Calculated properties

hybrid DFT (HSE06) gives CaZnO2 (Cmcm) an average volume per atom of 12.4 Å^3/atom.
AM05 gives SrRuIrSi2 (I-4m2) a density of states N(E) averaged over approximately EF ± 0.2 eV of 0.452 states/eV per atom.